compound, case, theory, remark, smallest-magnitude principal value of the ¹⁷⁷Hf hyperfine tensor [MHz], intermediate-magnitude principal value of the ¹⁷⁷Hf hyperfine tensor [MHz], ¹⁷⁷Hf principal hyperfine coupling constant (largest in magnitude) [MHz]
monoclinic hafnium oxide, "point defect Mo_i, charge +2, spin 1, about Ci symmetry, nucleus: Hf with 7 O at 2.03 to 2.25 Å, 3.3 Å from the atom with the most spin, mean of 2 alike", HSE06 hybrid DFT, hardly checked against measurements for such a metal; the ground state is unsure; the isotropic part lacks core polarization, 1.98, 2.01, 2.34